Computed values

[r2SCAN+rVV10] Rb2Cu2AuBr6 (C2/m): atomic volume = 30.0 Å^3/atom
[r2SCAN+U+rVV10] K3AgMn2Br9 (P-3m1): atomic volume = 29.7 Å^3/atom
[r2SCAN+rVV10] C₁₂H₁₃N₃O₆ (#4): atomic volume = 8.8 Å^3/atom
[r2SCAN meta-GGA] Ca₃CuIn₃Sn₂ (#189): atomic volume = 25.3 Å^3/atom